Computed values

AcVOSe2 [C2/m] by HSE06 => computed least direct gap 1.18 eV
orthorhombic C4 Fe2 Na6 O16 S1 [Fddd, #70] by HSE06 => computed least direct gap 4.13 eV
tetragonal Ag2 Se4 W1 [I4̄2m, #121] by r2SCAN+rVV10 => computed least direct gap 1.47 eV, computed band gap with spin-orbit coupling 1.12 eV
monoclinic Au1 S3 Sn1 Tl1 [P2₁/m, #11] by HSE06 => computed least direct gap 1.83 eV, computed band gap with spin-orbit coupling 1.24 eV, computed least direct gap with spin-orbit coupling 1.71 eV